Formula, Symmetry, Functional, Remark, Result
InTa₃Bi₅, "P6/mmm, hexagonal", DFT-r2SCAN, -, volume 29.3 Å³/atom
Rb2SnSe2O8, R-3m, DFT-HSE06, -, mass per unit volume 4.449 g cm⁻³; average distance from each atom to its closest neighbor 1.881 Å; cell length a 5.811 Å; c-axis lattice parameter 22.04 Å; average distance from the Sn site to its 6 nearest neighbors 2.629 Å
In₂C₃N₆, "C2/m, monoclinic", mTASK, doubtful, directional harmonic mean hole mass ⟨1/m_h*⟩⁻¹ 3.181 m_0
RhCo2Ir2Al5, P4/mmm, DFT-PBEsol, -, polycrystalline shear wave velocity 3.575 km/s; Debye temperature from elastic constants 509.5 K